| Formula | Space group | System | Method | Remark | Specific surface energy [J m-2] |
|---|---|---|---|---|---|
| intermetallic La<sub>2</sub>IrCu<sub>3</sub> | #59 | (011) facet | DFT (r2SCAN) | - | 0.95 |
| intermetallic CoIrBe<sub>2</sub> | #225 | (311) facet | DFT (r2SCAN) | - | 2.64 |
| intermetallic NiCuAl | #156 | (11-20) facet, no spin | DFT (r2SCAN) | - | 1.80 |
| MgZn2-type ZrRu<sub>2</sub> | - | (10-11) facet | DFT (r2SCAN) | - | 2.50 |
| strontium lutetium oxide (SrLu<sub>2</sub>O<sub>4</sub>) | #63 | (130) facet | DFT (r2SCAN) | - | 1.00 |
| B2 FeRh | Pm-3m | (111) surface | DFT (r2SCAN) | - | 2.39 |
| ScPt<sub>2</sub>B (scandium platinum boride) | #180 | (10-10) facet | DFT (r2SCAN) | - | 1.90 |
| Heusler ScPd2Al | Fm-3m | (211) surface | DFT-LDA | perhaps lowered by a distortion | 1.77 |
| Ca<sub>4</sub>SiN<sub>4</sub> | #14 | (001) facet | DFT (r2SCAN) | - | 1.00 |
| MgCd<sub>2</sub>O<sub>3</sub> (magnesium cadmium oxide) | #36 | (010) facet | DFT (r2SCAN) | - | 1.09 |
| MnSnTeO<sub>6</sub> | #150 | (01-11) facet | DFT (r2SCAN) | - | 0.98 |
| CuZn2GaS4 | I-42m | (110) surface | r²SCAN+rVV10 | - | 0.71 |
| Hf<sub>3</sub>As (hafnium arsenide) | #15 | (110) facet | DFT (r2SCAN) | - | 1.97 |
| TbRh2Si2(105) surface | I4/mmm, #139 | - | DFT (r2SCAN) | - | 1.81 |
| scheelite LLF | - | (213) facet | DFT (r2SCAN) | - | 0.70 |
| intermetallic V<sub>2</sub>Cu | #71 | (001) facet | DFT (r2SCAN) | - | 2.29 |
| UCo4B | P6/mmm | (10-13) surface | DFT (r2SCAN) | - | 2.38 |
| NdPS | Pnma | (001) surface | r²SCAN+rVV10 | - | 0.70 |
| hexagonal close-packed thulium | - | (10-12) facet | DFT (r2SCAN) | - | 1.18 |
| intermetallic Co<sub>5</sub>Os<sub>11</sub> | #123 | (201) facet | DFT (r2SCAN) | - | 2.92 |
| Sc4SiN3 | P63/mmc | (10-10) surface | DFT (r2SCAN) | - | 1.48 |
| Hg<sub>2</sub>SiS<sub>4</sub> | #82 | (100) facet | r²SCAN+rVV10 | - | 0.63 |
| NaLuCl<sub>4</sub> (sodium lutetium chloride) | #60 | (010) facet | DFT (r2SCAN) | - | 0.18 |
| YZr<sub>2</sub>N<sub>3</sub> (yttrium zirconium nitride) | #164 | (01-11) facet | r²SCAN+rVV10 | - | 2.23 |